Simulation summary

rhombohedral Al2NP in R3m was studied in MACE-MPA-0 (machine-learned potential) (remark: without LO-TO splitting), where its highest-frequency Γ mode without LO–TO splitting equals 638 cm⁻¹.

The (100) facet of tetragonal InGa2PSb2 in I-4m2 (8.5 Å thick film) was studied in DFT (PBEsol) (remark: doubtful: the gap is so narrow that the bands may be crossed or inverted), where its calculated band gap Eg equals 0.12 eV.

orthorhombic In2SeS in Pmn2_1 was studied in PBE0, where its calculated band gap Eg equals 1.85 eV.

The (100) facet of tetragonal VNbO4 in P-42_1m (9.4 Å thick film) was studied in DFT (PBEsol), where its specific surface energy equals 1.06 J/m².